DFT results

Compound & Space group & Case & Functional & Remark & Result \\
\hline
rhombohedral MnNiTl₂O₆ & R3 & - & r²SCAN+U & - & K_0 161 GPa \\
La2NiRuO6 & P21/c & - & r2SCAN & - & ΔE vs. competing phases -22 meV atom⁻¹ \\
tetragonal Au₂MgO₄ & I4₁/a & (101) surface plane & r2SCAN & - & specific surface energy 1.62 J m⁻² \\
hexagonal Pd₅Ca & P6/mmm & (101̄0) surface plane & r2SCAN & - & specific surface energy 1.38 J m⁻² \\
V3B8 & Fmmm & - & r2SCAN & - & formation energy from the elements -0.57 eV/atom \\
orthorhombic HgCu₂SiSe₄ & Pmn2₁ & - & r2SCAN & - & shear modulus 26 GPa; modulus of elasticity in tension 68 GPa \\
AgSbTe & C2/c & - & r²SCAN+rVV10 & - & ρ 7.02 g/cm³; E_coh 2.85 eV/atom \\
CaNd6Sc7Te14 & R-3 & wavelength: 633, thickness: 10 & r²SCAN, for the best-conducting or the mean polarisation & above a zero of ε1 at 2.01 eV that is too damped to count & energy of the first plasmon for the polarisation of highest conductivity or averaged over polarisations 15.74 eV \\
orthorhombic AuHg₂PO₄ & Pbam & - & r2SCAN & - & atomic volume 15.8 Å^3/atom \\
hexagonal Mg₆B₂N & P6̄m2 & - & PBEsol & - & formation energy from the elements -0.23 eV/atom \\
monoclinic Cu₂LuO₄ & C2/c & - & r²SCAN+U & - & ρ 8.24 g/cm³; ΔE vs. competing phases -34 meV atom⁻¹ \\
tetragonal Al₂MgSiSb₄ & I4̄2m & temperature: 300 & Boltzmann equation in PET-MAD, on a structure that the potential relaxed and DFT didn't & - & MLIP-BTE fraction of phonon thermal conductivity arising from intermode tunneling at room temperature 0.29 %; 4-phonon scattering normalised by total scattering for heat-transporting modes at room temperature (phonon Boltzmann equation, MLFF) 14.8 %; κ-weighted median phonon MFP (MLIP, BTE, 300 K) 313.5 nm; lattice thermal conductivity along the a axis at room temperature from the Boltzmann transport equation with a machine learning interatomic potential 18.87 W/mK; lattice contribution to the thermal conductivity along b at room temperature (Boltzmann transport, ML interatomic potential) 18.87 W/mK; lattice thermal conductivity along the c axis at room temperature (BTE, MLIP) 17.36 W/mK \\